DFT results

Calculations on S at the [1̄11] Σ13 (431) symmetric tilt grain boundary in fcc Cu (most energetically favourable site, 1 impurity atom per 0.98 nm²) with DFT-r2SCAN yield a shortest S-Cu distance from the solute of 2.24 Å, a Bader charge of the S solute of -0.79 e and a Voronoi volume of the S solute of 11.6 Å³.

With DFT-r2SCAN, we obtain for S at the Cu/rock-salt TaN coincidence interface (Cu(111) ∥ TaN(111), Ta-terminated) (most energetically favourable site, 1 impurity atom per 0.72 nm², cell matching 13:9, misorientation 13.9°, strain on TaN -2.3%/-2.3%) (remark: an idealized interface, with no sites tried inside the TaN; the partner has distorted) a shortest S-Cu distance from the solute of 2.26 Å, a shortest S-Ta distance from the solute of 2.41 Å, a Bader charge of the S solute of -0.90 e and a Voronoi volume of the S solute of 10.8 Å³.